According to r2SCAN, one hydrogen atom introduced into the amorphous WSi2 structure (one supercell, highest-energy transition state of the easiest percolating path, with W atoms at 1.81, 1.82 and 1.86 Å) (remark: a learned potential made the glass) has a Bader charge of H of -0.46 e, a rough partial volume of H of 4.3 Å³ and a largest displacement of a host atom (one of Si) of 0.38 Å.
At the r2SCAN level, H migration by the interstitial mechanism in Ti2N [P42/mnm] (at the highest saddle for diffusion in three dimensions, H next to 4 Ti and 2 N) shows a Bader charge of H of -0.65 e and a Bader volume of H of 4.6 Å³.